| Compound | Symmetry | System | Method | Conduction band minimum below the vacuum level [eV] |
|---|---|---|---|---|
| ZnSiN$_{2}$ | P3m1, #156 | (11-20) face, 9.2 Å thick film | PBE | 4.12 |
| AlInP$_{2}$ | Pmn2$_{1}$, #31 | (100) face, 8.0 Å thick film | r2SCAN | 3.64 |
| gamma-P3N5 | Imm2 | (100) surface, 3.9 Å film | r2SCAN | 4.99 |
| PtHfS$_{4}$ | P2/m, #10 | freestanding sheet, 1-layer-thick film | HSE06@PBE | 4.92 |